Computed values

compound; symmetry; system; theory; electron affinity χ [eV]
HgK₂GeSe₄; I-42m, #121; (100) surface plane, 4.0 Å thick film; HISS; 3.03
Mn₂CdBr₆; -; 2D form; DFT-HSE06; 3.09
Ba2TbSbO6; Fm-3m; (110) surface, 8.9 Å film; DFT-HSE06; 2.91
lithium cadmium borate (LiCdBO₃); P-1, #2; (001) surface plane, 5.5 Å thick film; r2SCAN+D4; 2.81
RbLi2F3; I4/mmm; (100) surface, 3.9 Å film; optPBE-vdW; 1.74
K₆AsBi; P-6m2, #187; (11-20) surface plane, 14.9 Å thick film; DFT-HSE06; 2.47
rhombohedral barium bismuthate; -; (10-10) surface plane, 3.6 Å thick film; DFT-PBEsol; 4.08
BaSrCdPBi; Cmc2₁, #36; (110) surface plane, 13.3 Å thick film; rMS-RPBEl; 1.83
ordered Mg₀.₂Cd₀.₈Se₀.₄Te₀.₆; Cm, #8; (010) surface plane, 6.7 Å thick film; PBEsol+D3(BJ); 3.61
Sn₄AuRb₃; Pmmn, #59; (100) surface plane, 14.1 Å thick film; HISS; 2.47
AgP₃O₈; C2/m, #12; (110) surface plane, 8.2 Å thick film; DFT-r2SCAN; 2.82
aluminum vanadate (AlVO₄); C2/m, #12; (001) surface plane, 18.1 Å thick film; BEEF-vdW; 5.19
In₃PSb₂; Cm, #8; (010) surface plane, 6.7 Å thick film; WC; 4.32
CsAuF6; R-3; (11-20) surface, 8.0 Å film; HISS; 5.88
InSbS3; C2/m; sheet, 2 layers; DFT (LDA); 4.83
barium copper sulfur fluoride (BaCuSF); -; slab model of the (100) surface, ~8 Å thick, outermost F replaced by Br; HLE17; 3.70